rMS-RPBEl run on Au2Ti (No. 139), Ta-on-Ti substitution, site fraction 1/9 finished: density of states within about 0.4 eV of the Fermi energy = 0.527 states/eV per atom, spin polarisation near the Fermi level = 41.27 %, net spin magnetisation per cell = 4.608 μ_B, largest local spin magnetic moment μ_spin = 0.457 μ_B
HSE06 run on Sc3CAs (No. 63) finished: density of states within about 0.4 eV of the Fermi energy = 0.481 states/eV per atom
r2SCAN run on AlTa4Si (No. 124), W-on-Ta substitution, site fraction 1/16 finished: density of states within about 0.4 eV of the Fermi energy = 0.558 states/eV per atom
r2SCAN+D3(BJ) run on ZnRhCa (No. 12), Ga-on-Zn substitution, site fraction 1/12 finished: density of states within about 0.4 eV of the Fermi energy = 0.512 states/eV per atom
r2SCAN+SOC run on Ti5Nb3CN7 (Cm) finished: density of states within about 0.4 eV of the Fermi energy = 0.402 states/eV per atom
HSE06 run on NiFe2Hf3 (No. 123) finished: density of states within about 0.4 eV of the Fermi energy = 0.453 states/eV per atom
HSE06 run on 9R-barium ruthenate, Nb-on-Ru substitution (site 1 of 2), site fraction 1/6 finished: density of states within about 0.4 eV of the Fermi energy = 0.310 states/eV per atom
r2SCAN run on IrCoLa (No. 74), Pt-on-Co substitution, x_Pt = 8.33% finished: density of states within about 0.4 eV of the Fermi energy = 1.010 states/eV per atom